Calculated properties

Calculations on Cs2PbH4 in I4/mmm with PBEsol+SOC yield an elastic constant C44 of 6.24 GPa, an isotropic Poisson ratio (VRH) of 0.260, a polycrystalline longitudinal elastic wave velocity vl of 2.491 km s⁻¹, a vt (polycrystal) of 1.419 km s⁻¹ and a Debye temperature ΘD from the average sound velocity of 166.0 K.
Calculations on Pd2PtSn in P4/mmm with MACE-MPA-0 (machine-learned potential) yield an elastic constant C44 of 68.17 GPa, an isotropic Poisson ratio (VRH) of 0.347, a polycrystalline longitudinal elastic wave velocity vl of 4.263 km s⁻¹, a vt (polycrystal) of 2.064 km s⁻¹ and a Debye temperature ΘD from the average sound velocity of 270.3 K.
With PET-MAD-S 1.6 (machine-learned potential), we obtain for ordered Mg0.8Cd0.2O in I4/m an elastic constant C44 of 117.5 GPa, an isotropic Poisson ratio (VRH) of 0.223, a polycrystalline longitudinal elastic wave velocity vl of 7.849 km s⁻¹, a vt (polycrystal) of 4.689 km s⁻¹ and a Debye temperature ΘD from the average sound velocity of 713.8 K.
Calculations on MoPt4 in I4/m with PET-OMat-S (machine-learned potential) yield an elastic constant C44 of 136.6 GPa, an isotropic Poisson ratio (VRH) of 0.328, a polycrystalline longitudinal elastic wave velocity vl of 4.560 km s⁻¹, a vt (polycrystal) of 2.307 km s⁻¹ and a Debye temperature ΘD from the average sound velocity of 309.1 K.